[PBEsol on r2SCAN+rVV10 geometries] unsupported 6-cation-layer ZrO2 (001) slab cleaved from the antipolar Pbca phase, hkl in the 10.1 × 5.3 × 5.1 Å cell setting, 5 H2O/53 Å² adsorbed on each face (remark: not checked against measurements; some molecules are loosely bound and turn easily; sensitive to the arrangement of H): magnitude of the difference between its faces' vacuum levels = 1.01 eV
[r2SCAN+rVV10] unsupported (001) nanosheet comprising 6 cationic layers of orthorhombic Pbcn-HfO2, hkl in the 4.9 × 5.7 × 5.2 Å cell setting, 1 H2O/28 Å² adsorbed on each face (remark: not checked against measurements; sensitive to the arrangement of H): magnitude of the difference between its faces' vacuum levels = 0.01 eV, change in ionisation energy from the bare film (from the bulk band edge, mean of both faces) = -0.93 eV